PBE0-D3(BJ)//ωB97X-D3(BJ) gives gaseous Mo(SiCl3)I3 (remark: the singlet is spin-contaminated, so the true gap may be twice this) an E(singlet) − E(triplet) of 32.9 kJ mol⁻¹.
PBE0-D3(BJ)//ωB97X-D3(BJ) gives gaseous Co(OOH)(CO)3 an E(singlet) − E(triplet) of 26.5 kJ mol⁻¹.
PW6B95-D3(BJ)//ωB97X-D3(BJ) gives gaseous Ir(SiHCl2)Cl2 (remark: the singlet is spin-contaminated, so the true gap may be twice this; strong spin-orbit coupling is left out) an E(singlet) − E(triplet) of 16.8 kJ mol⁻¹.
r²SCAN-D4//ωB97X-D3(BJ) predicts that gaseous Pt(CH3O)3F3 (remark: the singlet is spin-contaminated, so the true gap may be twice this; strong spin-orbit coupling is left out) has an E(singlet) − E(triplet) of 9.1 kJ mol⁻¹.
PBE0-D3(BJ)//ωB97X-D3(BJ) gives gaseous PtF5I (remark: the singlet is spin-contaminated, so the true gap may be twice this; strong spin-orbit coupling is left out) an E(singlet) − E(triplet) of 1.9 kJ mol⁻¹.
PBE0-D3(BJ)//ωB97X-D3(BJ) gives gaseous Mo(SiH2Br)Br3 (remark: the singlet is spin-contaminated, so the true gap may be twice this) an E(singlet) − E(triplet) of 34.6 kJ mol⁻¹.
PW6B95-D3(BJ)//ωB97X-D3(BJ) predicts that gaseous Mo(N(CH3)2)I3 (remark: the singlet is spin-contaminated, so the true gap may be twice this) has an E(singlet) − E(triplet) of 26.9 kJ mol⁻¹.